First-principles data

Crystal & Space group & System & Method & Remark & ¹⁹F isotropic hfc constant [MHz] & Axial component b of the fluorine-19 hyperfine interaction (A∥ = a_iso + 2b) [MHz] \\
\hline
ordered Hf0.5Zr0.5O2 & Pc & fluorine–aluminum complex (F_{O}–Al_{Hf}), polar orthorhombic phase, Hf and Zr in alternate (001) planes, charge -1, spin 1/2, on the O site with 2 Hf and 1 Zr at a mean 2.11 Å, about C1 symmetry, nucleus: F with 1 Al at 1.93 Å, 1 Hf at 2.40 Å and 1 Zr at 2.56 Å, part of the defect, 2.56 Å from the atom with the most spin & HSE06 & in a test radical the isotropic part was over 25% off the all-electron value & 55.9 & 4.90 \\